Task: estimate the r2SCAN result for Cu6YO8 in No. 225.
Answer: a 9.212 Å

Q: What does GFN1-xTB (tight binding) give for Zr4Se7S in R3m?
A: The bulk modulus B_0 is 26 GPa.

Q: What does r2SCAN give for a neutral O interstitial in Y6As5Bi in C2/m (36-atom cell)?
A: The maximum atomic displacement in the host lattice is 0.577 Å.

Q: What does rev-vdW-DF2 give for HfS2Br2 in No. 12?
A: The lowest optical-branch frequency at the BZ center (negative for an imaginary mode) is 64.57 1/cm.

Task: estimate the PBEsol result for PtCuCaGe2 in No. 119.
Answer: density of states N(E) averaged over approximately E_F ± 0.4 eV 0.442 states/eV per atom

Q: What does PBEsol give for AlGa4Co5(110) in No. 123 (6.0 Å thick film)?
A: The mean NN distance is 2.416 Å, the slab thickness d between the centres of the outermost atoms is 4.341 Å and the smallest interatomic separation is 2.363 Å.

Q: What does r2SCAN+rVV10 give for Zn replacing Ni (site 2 of 3) in SnGa3Ni4Sr2 in No. 21 (1 of 12 replaced)?
A: The density of states N(E) averaged over approximately E_F ± 0.4 eV is 0.566 states/eV per atom.

Q: What does r2SCAN give for Se replacing S (next to 1 Ag, 1 Ga and 2 Zn) in GaZnAgS3 in No. 8 (1 of 18 replaced)?
A: The computed largest energy gap near the Fermi level is 1.228 eV and the computed highest occupied to lowest unoccupied eigenvalue gap is 1.228 eV.

Q: What does r2SCAN give for Rh replacing Ga in B2 GaCo (1 of 16 replaced)?
A: The ΔE_sub is 1.27 eV.

Q: What does HSE06 give for Ge replacing As in Sr3As2 in No. 12 (1 of 14 replaced)?
A: The total spin moment per cell is 1 μ_B and the maximum atom-resolved spin moment is 0.502 μ_B.

Task: estimate the r2SCAN result for VGe2(11-20) in No. 180 (8.7 Å thick film).
Answer: computed bandgap 0.00 eV

Q: What does HSE06 give for Ni4Pd3Pt in No. 139?
A: The computed bandgap is 0.00 eV.

Q: What does LDA give for In8Sr(100) in No. 139 (4.9 Å thick film) (remark: doubtful: it includes the strain energy of another functional's geometry)?
A: The surface formation energy is 0.67 J/m².

Task: estimate the SOGGA result for a neutral Y vacancy defect (next to 4 Zn) in ZnAgY4 in No. 123 (calculated in a cell of 24 atoms).
Answer: density of states N(E) averaged over approximately E_F ± 0.4 eV 1.173 states/eV per atom

Task: estimate the DD-RSH-CAM result for Pb7S6Se in No. 148.
Answer: computed largest energy gap near the Fermi level 0.827 eV and computed highest occupied to lowest unoccupied eigenvalue gap 0.827 eV

Task: estimate the mBEEF result for W2SrBaO8 in No. 82 (remark: doubtful).
Answer: m_e* 2.96 mₑ

Q: What does PBEsol give for a sheet of TaZrHfSe6?
A: The E_vac − E_F is 5.07 eV.

Q: What does r2SCAN+D3(BJ)-ATM give for CdK2O2(010) in No. 60 (9.2 Å thick film)?
A: The ionization energy is 3.43 eV.

Task: estimate the PBEsol result for Mn2B(101) in No. 140 (7.9 Å thick film) (remark: doubtful).
Answer: magnetic moment per atom 0.59 μ_B/atom

Task: estimate the PBEsol result for La3ScAl4O12 in Im-3m.
Answer: formation energy per atom -3.32 eV atom⁻¹

Task: estimate the r2SCAN result for Al2IrHf(010) in No. 63 (4.8 Å thick film).
Answer: E_vac − E_F 4.28 eV

Task: estimate the r2SCAN result for a neutral Cu-on-Pd antisite (site 1 of 7) in Pd14CuBi in Amm2 (32-atom cell).
Answer: average displacement of first-nearest-neighbor atoms away from the defect site -0.029 Å and maximum atomic displacement in the host lattice 0.044 Å

Q: What does HSE06 give for anatase-type TaNO?
A: The formation energy per atom is -1.97 eV atom⁻¹.

Task: estimate the HSE06 result for PbZrO4(110) in No. 109 (7.4 Å thick film).
Answer: electron affinity χ 5.87 eV